Computed values

SiH2Cl2 on Si-terminated NiSi2(111) with 7.8 preadsorbed CO per nm², periodic surface cell of 1.15 square nanometres by rev-vdW-DF2 (remark: the surface itself rearranges; the layer rearranges into a lower form than its reference; an adsorbed state may be short-lived; the layer has a lower arrangement that the search missed; the layer is metastable) → longest intra-adsorbate Cl-Si bond length 2.08 Å, Si–H bond length in the adsorbate 1.48 Å
SiHCl3 on Si-terminated tetragonal MoSi2(112) in the presence of preadsorbed iodine (5.6 × 10¹⁴ atoms/cm²), periodic surface cell of 1.24 square nanometres by rev-vdW-DF2 (remark: the surface itself rearranges; the search may have missed a lower arrangement of the layer) → longest intra-adsorbate Cl-Si bond length 2.05 Å, Si–H bond length in the adsorbate 1.48 Å